1. orthorhombic HfCoNi₃Ga₃ [I2₁2₁2₁]: DFT-PBEsol theoretical band gap 0.00 eV